DFT results

| formula | symmetry | system | theory | calculated energy band gap [eV] |
|---|---|---|---|---|
| InSbV2O8 | P2 | - | HSE06 | 3.4 |
| TaWMo2C4 | Pmm2 | - | HSE12s+SOC | 0.0 |
| PtPdScY | Amm2, No. 38 | fixed YScPdCu cell | PBEsol | 0.0 |
| Cu$_{5}$Pt | P$\bar{6}$2m, No. 189 | - | v2-sregTM | 0.0 |
| Ag$_{4}$PtPd$_{4}$ | I4/mmm, No. 139 | uniaxial [001] strain of +2%, laterally clamped | HSE06 | 0.0 |
| B$_{3}$GaN$_{4}$ | P3m1, No. 156 | - | LDA | 2.9 |
| HfSn2S6 | P-3m1 | - | rev-vdW-DF2 | 0.9 |
| AuAg$_{3}$Ba$_{4}$Sb$_{4}$ | C2, No. 5 | - | r2SCAN | 0.2 |